Calculated properties

1. Nb4N3 in I4/mmm, Ge interstitial: RPBE on r²SCAN geometries (remark: not checked against measurements) solution energy (against bulk Ge) 3.61 eV
2. gaseous Sn(Me-amd)2, name: bis(N,N'-dimethylacetamidinato)tin: binary-encounter-Bethe (BEB) theory on G0W0 levels//ωB97X-D3(BJ) (remark: not checked against measurements) electron-impact ionization rate coefficient (Maxwellian electrons, kT = 2 eV) 2.2e-15 m³/s, electron-impact ionization rate coefficient (Maxwellian electrons, kT = 3 eV) 1.3e-14 m³/s, electron-impact ionization rate coefficient (Maxwellian electrons, kT = 5 eV) 6.4e-14 m³/s, electron-impact ionization rate coefficient (Maxwellian electrons, kT = 10 eV) 2.9e-13 m³/s
3. Nb3Al in Pm-3n, isolated 0.49 nm thick (111) slab, 7-atomic-layer slab with two Al-terminated surfaces: PBEsol on rescaled r²SCAN geometries (remark: this method missed its lab check on elements' work functions) work function 3.83 eV
4. amorphous indium-gallium oxide (1:5 In:Ga), O atom (bonded to 3 Ga; 3.25 Å from the defect) at an O vacancy with one H 2.2 Å away (charge -1; as H on metal; the missing O was bonded to 3 Ga; the metals nearest to the vacant site are Ga at 1.5 Å, Ga at 1.6 Å, Ga at 2.2 Å, In at 3.2 Å and Ga at 3.4 Å): r2SCAN meta-GGA (remark: such values missed their lab check; a learned potential made the glass; metals trap two of the electrons, and in HSE06 such forms are almost never as stable as charge +1) quadrupole coupling C_Q of ¹⁷O 4.48 MHz, field-gradient asymmetry η 0.20
5. α-GaN, Sr replacing Ga, charge -1, atom: Ga with 4 N at 1.88 to 1.98 Å, 3.2 Å from the defect: r²SCAN ΔSCF (remark: such values missed their lab check, which had only other elements) core-level Ga 2p binding-energy shift (relative to the perfect crystal) -0.52 eV, initial-state part of the Ga 2p shift (relative to the perfect crystal) -0.48 eV, final-state (screening) part of the Ga 2p shift (relative to the perfect crystal) -0.04 eV
6. O vacancy near the amorphous Al2O3/amorphous SiO2 interface, 0.9 Å into the amorphous SiO2 from interface 1, total charge 0, reaction: Si-Si + a free H atom → Si• + H-Si, or a bridge of H: r2SCAN meta-GGA (remark: one path at one site in one model; not checked against measurements) energy of the transition state relative to the neutral site alone and a free H atom -0.06 eV, energy of the final state relative to the neutral site alone and a free H atom -0.46 eV
7. complex of one oxygen vacancy and one added nitrogen atom near the boundary between an amorphous Al2O3 film and bixbyite-phase In2O3(001), in bixbyite In2O3, 7.3 Å from interface 1: HSE06 hybrid DFT (remark: one site in one model; the defect moves or rebonds away from this site; an unsure charge correction; not checked against measurements) passivation reaction energy (negative if exothermic) exchanging atoms with N2 molecules (Fermi level at mid-gap of bixbyite In2O3) 2.99 eV
8. amorphous Si2N2O surface with 1.7 NH2/nm², 3.4 OH/nm² and 3.4 NH/nm², etch step (*NH)(*O)SiF2 + HF(g) + NH3(g) → (*NH)SiF3 + *OH + NH3(g) (HF breaking the Si-O back bond, with NH3 as the proton's relay; once the site has reacted with 1 HF), at the Si whose 1.62 Å bond ruptures, initially bound to F at 1.58 and 1.60 Å, O at 1.62 Å and N at 1.68 Å, lateral cell area 1.18 nm²: HSE06-D3(BJ)//r²SCAN+rVV10 (remark: r2SCAN+rVV10 missed its lab check on barriers; a higher saddle may lie on the way; a proton is already shared or passed in the adsorbed state; its edge-sharing tetrahedra may be unusually reactive; one patch of a glass that a learned potential made; one site of one small amorphous model; the surface is metastable, as it has a lower form) activation barrier (from the adsorbed state) 1.75 eV